Simulation summary

When orthorhombic zirconium oxide (ZrO2) (space group Pca21) (polar o-phase (b < c < a setting), uniaxial tensile stress along [001], lateral stresses relaxed) is calculated with r²SCAN, the lowest normal-mode frequency of a small supercell at tensile strain ε = 7.5% (centre-of-mass translations omitted, negative for an unstable mode) is 3.12 THz.
We ran r²SCAN on cubic intermetallic CoAl (space group Pm-3m) ([100] compression with full transverse and shear relaxation) (remark: run without spin, though a magnetic state lies lower at the highest stress; past the first instability in r2SCAN) and found that its lowest normal-mode frequency of a small supercell at 8% compression strain (center-of-mass translations omitted, negative for an unstable mode) is 5.05 THz, its lowest normal-mode frequency of a small supercell at 12% compression strain (center-of-mass translations omitted, negative for an unstable mode) is 3.93 THz, its lowest normal-mode frequency of a small supercell at 20% compression strain (center-of-mass translations omitted, negative for an unstable mode) is -3.85 THz and its lowest normal-mode frequency of a small supercell at 30% compression strain (center-of-mass translations omitted, negative for an unstable mode) is -10.48 THz.
When cubic Fe (space group Im-3m) (under uniaxial tension along [110], all other stress components relaxed) is calculated with GGA-PBEsol (remark: past the first instability in PBEsol), the lowest normal-mode frequency of a small supercell at tensile strain ε = 15% (centre-of-mass translations omitted, negative for an unstable mode) is 3.21 THz, the lowest normal-mode frequency of a small supercell at tensile strain ε = 17.5% (centre-of-mass translations omitted, negative for an unstable mode) is 2.86 THz and the lowest normal-mode frequency of a small supercell at tensile strain ε = 27.5% (centre-of-mass translations omitted, negative for an unstable mode) is -1.29 THz.
When W5Si3 (space group I4/mcm) (W5Si3-type structure, in tension along [110], other stresses relaxed) is calculated with r²SCAN (remark: past the first instability in r2SCAN), the lowest q = 0 optical-mode frequency at 12.5% tensile strain, with imaginary frequencies reported as negative is -0.29 THz.
When IrAl3 (space group P63/mmc) (Na3As-type structure, in tension along [0001], other stresses relaxed) is calculated with r²SCAN, the lowest normal-mode frequency of a small supercell at tensile strain ε = 12.5% (centre-of-mass translations omitted, negative for an unstable mode) is 1.00 THz.
We ran r²SCAN on tetragonal intermetallic ZrAl3 (space group I4/mmm) (D0₂₃ type, tensile loading in the [001] direction under uniaxial stress) and found that its lowest normal-mode frequency of a small supercell at tensile strain ε = 10% (centre-of-mass translations omitted, negative for an unstable mode) is 2.15 THz and its lowest normal-mode frequency of a small supercell at tensile strain ε = 12.5% (centre-of-mass translations omitted, negative for an unstable mode) is 1.53 THz.
When cubic intermetallic AuAl2 (space group Fm-3m) (C1 fluorite lattice, fully relaxed shear along [110] on the (001) plane) is calculated with r²SCAN, the lowest phonon frequency at 7% shear strain (small-supercell wavevectors, translational modes excluded, negative if imaginary) is 1.55 THz and the lowest phonon frequency at 10.5% shear strain (small-supercell wavevectors, translational modes excluded, negative if imaginary) is 1.38 THz.
When cubic BP (space group F-43m) (under uniaxial tension along [110], all other stress components relaxed) is calculated with r²SCAN (remark: past the first instability in r2SCAN), the lowest normal-mode frequency of a small supercell at tensile strain ε = 22.5% (centre-of-mass translations omitted, negative for an unstable mode) is -6.17 THz.
We ran r²SCAN on cubic nickel silicide (NiSi2) (space group Fm-3m) (C1 fluorite lattice, fully relaxed shear along [110] on the (001) plane) (remark: past the first instability in r2SCAN) and found that its lowest phonon frequency at 31.5% shear strain (small-supercell wavevectors, translational modes excluded, negative if imaginary) is 0.44 THz, its lowest phonon frequency at 35% shear strain (small-supercell wavevectors, translational modes excluded, negative if imaginary) is -1.61 THz and its lowest phonon frequency at 38.5% shear strain (small-supercell wavevectors, translational modes excluded, negative if imaginary) is -2.82 THz.
We ran r²SCAN on WC (space group P-6m2) (WC-type structure, in uniaxial strain normal to (0001), lateral lattice held) and found that its lowest normal-mode frequency of a small supercell at tensile strain ε = 12% (centre-of-mass translations omitted, negative for an unstable mode) is 2.89 THz.
When trigonal Si3N4 (space group P31c) (α-Si3N4-type, tension along [2-1-10] under uniaxial stress) is calculated with r²SCAN, the lowest q = 0 optical-mode frequency at 17.5% tensile strain, with imaginary frequencies reported as negative is 5.04 THz.
We ran r²SCAN on rhombohedral lithium niobium oxide (LiNbO3) (space group R3c) (LiNbO3-type phase, compressed in the [0001] direction under uniaxial stress conditions) (remark: past the first instability in r2SCAN) and found that its lowest normal-mode frequency of a small supercell at 16% compression strain (center-of-mass translations omitted, negative for an unstable mode) is 3.98 THz.
We ran r²SCAN on CoSi (space group P213) (B20 structure, in tension along [110], other stresses relaxed) and found that its lowest q = 0 optical-mode frequency at 12.5% tensile strain, with imaginary frequencies reported as negative is 3.36 THz.
When tetragonal intermetallic TiAl (space group P4/mmm) (L1₀ structure, [110] tensile loading, all other stress components relaxed) is calculated with r²SCAN (remark: past the first instability in r2SCAN), the lowest normal-mode frequency of a small supercell at tensile strain ε = 7.5% (centre-of-mass translations omitted, negative for an unstable mode) is -0.44 THz, the lowest normal-mode frequency of a small supercell at tensile strain ε = 10% (centre-of-mass translations omitted, negative for an unstable mode) is -2.30 THz and the lowest normal-mode frequency of a small supercell at tensile strain ε = 12.5% (centre-of-mass translations omitted, negative for an unstable mode) is -3.10 THz.
When RhAl (space group Pm-3m) (in tension along [111], other stresses relaxed) is calculated with r²SCAN (remark: past the first instability in r2SCAN), the lowest normal-mode frequency of a small supercell at tensile strain ε = 17.5% (centre-of-mass translations omitted, negative for an unstable mode) is -1.03 THz.
We ran r²SCAN on hexagonal titanium boride (TiB2) (space group P6/mmm) (AlB2 structure, under uniaxial tensile stress along [10-10]) and found that its lowest normal-mode frequency of a small supercell at tensile strain ε = 12.5% (centre-of-mass translations omitted, negative for an unstable mode) is 6.29 THz.